With HSE06, as a correction to r2SCAN, we obtain for the (010) surface plane of Ca2FMgO5Ta (Pc) (against: SiC) (remark: a learned potential puts a cut that couldn't be used 0.12 J/m² lower) an E_vac − E_VBM (HSE06) of 8.09 eV and an EA (HSE06) of 1.80 eV.

With HSE06, as a correction to r2SCAN+rVV10, we obtain for the (110) surface plane of wurtz-stannite CdLi2S4Sn an E_vac − E_VBM (HSE06) of 6.58 eV and an EA (HSE06) of 3.38 eV.

With HSE06, as a correction to r2SCAN+rVV10, we obtain for the (112) surface plane of Ge4HfO12Pb (C2/m) (remark: about 0.6 eV less on a face of like energy) an E_vac − E_VBM (HSE06) of 9.06 eV and a HSE06 electron affinity of the most stable surface of 6.15 eV.

Calculations on the (101) surface plane of AlAs2LiRb2 (Pmma) with HSE06, as a correction to r2SCAN+rVV10 (remark: about 1.1 eV more on a face of like energy) yield an E_vac − E_VBM (HSE06) of 2.32 eV and a HSE06 electron affinity of the most stable surface of 1.77 eV.

Calculations on the (10-14) surface plane of As3Ge2LiO12 (R-3c) with HSE06, with the vacuum from r2SCAN+rVV10 yield an E_vac − E_VBM (HSE06) of 8.87 eV and a HSE06 electron affinity of the most stable surface of 4.52 eV.

With HSE06, as a correction to r2SCAN+rVV10, we obtain for the (010) surface plane of CsCuS (Cmcm) an E_vac − E_VBM (HSE06) of 3.49 eV and a HSE06 electron affinity of the most stable surface of 0.80 eV.

With HSE06, as a correction to r2SCAN+rVV10, we obtain for the (01-12) surface of BeCO3 (P3121) an E_vac − E_VBM (HSE06) of 9.16 eV and an EA (HSE06) of 1.10 eV.

With HSE06, as a correction to r2SCAN+rVV10, we obtain for the (001) surface plane of Al2Cl8Hg3I16Sn6 (P-1) an E_vac − E_VBM (HSE06) of 8.11 eV.

With HSE06, as a correction to r2SCAN+rVV10, we obtain for the (010) surface plane of AlLiTe2 (Pna21) (against: water) an E_vac − E_VBM (HSE06) of 6.05 eV and an EA (HSE06) of 3.00 eV.

Measurements on BaO3Sn (Pm-3m) find an ionisation energy of 7.01 eV and an electron affinity of 3.91 eV. With HSE06, as a correction to r2SCAN+rVV10, we obtain for the (100) surface plane of cubic perovskite BaO3Sn (against: water) (remark: from the mean of two faces 2.0 eV apart) an E_vac − E_VBM (HSE06) of 5.68 eV and an EA (HSE06) of 3.03 eV.

Calculations on the (010) surface plane of AlAs2CsLi4S (Cmce) with HSE06, as a correction to r2SCAN+rVV10 yield an E_vac − E_VBM (HSE06) of 1.21 eV and an EA (HSE06) of -0.87 eV.

With HSE06, as a correction to r2SCAN+rVV10, we obtain for the (001) surface plane of AsBa2GaO3Zn (P4/nmm) an E_vac − E_VBM (HSE06) of 2.03 eV and a HSE06 electron affinity of the most stable surface of 1.26 eV.

Calculations on the (0001) surface plane of CuF18Nb3 (R-3) with HSE06, as a correction to r2SCAN+rVV10 yield an E_vac − E_VBM (HSE06) of 11.87 eV and a HSE06 electron affinity of the most stable surface of 8.18 eV.

With HSE06, as a correction to r2SCAN+U+rVV10, we obtain for the (110) surface plane of alpha-MoNiO4 (remark: about 1.2 eV less on a face of like energy) an E_vac − E_VBM (HSE06) of 8.62 eV and a HSE06 electron affinity of the most stable surface of 4.59 eV.

With HSE06, as a correction to r2SCAN+rVV10, we obtain for the (10-10) surface plane of wurtzite BeTe (against: CdTe) an E_vac − E_VBM (HSE06) of 5.56 eV and an EA (HSE06) of 2.65 eV.

With HSE06, as a correction to r2SCAN, we obtain for the (010) surface of CsPr2Te2I3 (Cmcm) (against: GaAs) (remark: 4f levels left out) an E_vac − E_VBM (HSE06) of 5.48 eV and an EA (HSE06) of 2.85 eV.